Task: estimate the MACE-MPA-0+D3(BJ) (machine-learned potential) result for K2Li2ZrSe4 in C2/m.
Answer: mean atomic volume 23.5 Å³/atom

Task: estimate the rMS-RPBEl result for Mg3TiRh4 in R-3m.
Answer: mean atomic volume 14.8 Å³/atom

Q: What does r2SCAN meta-GGA give for Sc4AgZn in P4/mmm?
A: The mean atomic volume is 21.4 Å³/atom.

Task: estimate the HSE06 hybrid DFT result for HgScAu2Si2 in P-6m2.
Answer: mean atomic volume 18.3 Å³/atom

Q: What does r2SCAN meta-GGA give for ordered InTe0.5Se0.5 in Ima2?
A: The mean atomic volume is 30.9 Å³/atom.

Q: What does optB86b-vdW give for WRu2Ni in P4/mmm (-1% axial strain in the [001] direction)?
A: The mean atomic volume is 13.3 Å³/atom.

Q: What does LAK give for WPt4 in I4/m?
A: The mean atomic volume is 15.8 Å³/atom.

Task: estimate the MACE-MPA-0 (machine-learned potential) result for BaPdSn2 in R-3m.
Answer: mean atomic volume 29.1 Å³/atom

Task: estimate the TPSS result for TiRuPtAl in P4mm.
Answer: mean atomic volume 14.5 Å³/atom

Q: What does MACE-MPA-0 (machine-learned potential) give for YSn in P21/m?
A: The mean atomic volume is 27.7 Å³/atom.

Task: estimate the GGA-PBEsol result for KInGe2O6 in C2/c.
Answer: mean atomic volume 13.4 Å³/atom

Task: estimate the GGA-PBEsol result for CaSiO2S in P4mm.
Answer: mean atomic volume 13.2 Å³/atom